Computed values

4H-SiC [P63mc], Zn on Si's site, 4H polytype, hexagonal (h) Si site, neutral, 2 unpaired electrons
functional: PBEsol
remark: rough, as its electronic state depends on the k-points; sensitive to a small gap between the defect's levels
radial force constant of the shortest Zn–C pair: 5.9 eV/Å²
radial Zn–C force constant kr (2nd closest neighbouring C atom): 4.3 eV/Å²
Zn–C bond-stretching force constant k (3rd closest C atom): 4.2 eV/Å²
Zn–C stretching force constant for the 4th nearest C atom: 2.8 eV/Å²